Formula, Space group, System, Method, Remark, Result, expt.
Lu₄FeZn₃, "P4/mmm, #123", -, LDA, -, "near-Fermi-level density of states (DOS, window half-width ≈ 0.2 eV) 0.799 states/eV per atom", -
MnS₂ (manganese disulphide), "P3̄m1, #164", +1.2% isotropic strain within the (0001) plane, rev-vdW-DF2, -, "near-Fermi-level density of states (DOS, window half-width ≈ 0.2 eV) 0.468 states/eV per atom; average Fermi velocity 2.426 10⁵ m/s; spin polarisation near the Fermi level -44.86 %; maximum local spin moment 2.787 μB; magnetocrystalline anisotropy energy E_MCA (positive favors an easy axis) -0.038 meV/atom; magneto-crystalline anisotropy energy (MAE) per volume (positive values favour an easy axis) -0.356 MJ/m³", "unstrained MnS2 (Pa-3): ordered moment = 5 μB (for Mn, 4.2 K)"
SrAl₆, "P4/mmm, #123", -, r2SCAN, -, "near-Fermi-level density of states (DOS, window half-width ≈ 0.2 eV) 0.305 states/eV per atom", -
TiNiAgAl, F-43m, -, WC, -, "near-Fermi-level density of states (DOS, window half-width ≈ 0.2 eV) 0.573 states/eV per atom; average Fermi velocity 2.211 10⁵ m/s", -
Nb5Mo, P-3m1, -, LDA, -, "near-Fermi-level density of states (DOS, window half-width ≈ 0.2 eV) 1.226 states/eV per atom", -
CoIr₂PdGe₄, "Pm, #6", -, PBEsol, -, "near-Fermi-level density of states (DOS, window half-width ≈ 0.2 eV) 0.361 states/eV per atom", -
Ni₄Cu₃Zn, "I4/mmm, #139", -, MGGAC, "doubtful: the average over energy may be far from the value at the Fermi level itself, and can even change the other way", "near-Fermi-level density of states (DOS, window half-width ≈ 0.2 eV) 1.092 states/eV per atom", -
Y₂Ga₃, "Cmcm, #63", -, rMS-RPBEl, -, "near-Fermi-level density of states (DOS, window half-width ≈ 0.2 eV) 0.575 states/eV per atom", -